DFT results

SrPbCu2Sb2 in P-3m1 by PET-OMat-S (machine-learned potential) (remark: without LO-TO splitting) -> top zone-centre optical mode 175 cm⁻¹
B5N3As2 in Imm2 by DFT (PBEsol) (remark: without LO-TO splitting) -> top zone-centre optical mode 1040 cm⁻¹
TaSnSe2 in P-6m2, -1.5% [1-100] uniaxial strain by HSE06 hybrid DFT (remark: without LO-TO splitting) -> top zone-centre optical mode 293 cm⁻¹
InGaZnO4 in R3m, -4.5% uniaxial strain along [11-20] by r2SCAN meta-GGA (remark: without LO-TO splitting) -> top zone-centre optical mode 650 cm⁻¹
LaHgPO in P4/nmm by HSE06 hybrid DFT (remark: without LO-TO splitting) -> top zone-centre optical mode 417 cm⁻¹
AlBNP in Pmm2, -1% biaxial strain in the (010) plane by HSE06 hybrid DFT (remark: without LO-TO splitting) -> top zone-centre optical mode 848 cm⁻¹
Ta2Li in P21/m, at 5 GPa by r2SCAN meta-GGA (remark: without LO-TO splitting) -> top zone-centre optical mode 436 cm⁻¹
GaAl3N2P2 in P3m1, +3% biaxial strain in the (0001) plane by r2SCAN meta-GGA (remark: without LO-TO splitting) -> top zone-centre optical mode 706 cm⁻¹
BaV2PdO8 in P-3 by vdW-DF2 (remark: without LO-TO splitting) -> top zone-centre optical mode 873 cm⁻¹
W2Co3Al in Cmmm by EAM (force field) (remark: without LO-TO splitting) -> top zone-centre optical mode 312 cm⁻¹
ZrSnSe2Te2 in P3m1, on the lattice of ZrTiSe2Te2 by r2SCAN+rVV10 (remark: without LO-TO splitting) -> top zone-centre optical mode 254 cm⁻¹
LaIr2P2 in I4/mmm, P = 6 GPa by vdW-DF2 (remark: without LO-TO splitting) -> top zone-centre optical mode 371 cm⁻¹
Zr5VAu2 in P-4m2 by r2SCAN meta-GGA (remark: not the ground state; without LO-TO splitting) -> top zone-centre optical mode 248 cm⁻¹
In5PAs2Sb2 in Imm2 by r2SCAN meta-GGA (remark: without LO-TO splitting) -> top zone-centre optical mode 307 cm⁻¹
ZrW2Si6 in C222 by DFT (PBEsol) (remark: without LO-TO splitting) -> top zone-centre optical mode 421 cm⁻¹
YSn2N3 in P-3m1 by PET-OMat-S (machine-learned potential) (remark: without LO-TO splitting) -> top zone-centre optical mode 468 cm⁻¹